DFT results

- CeAs [Fm-3m]: r²SCAN+rVV10 nearest neighbours (Ce–As) 3.03 Å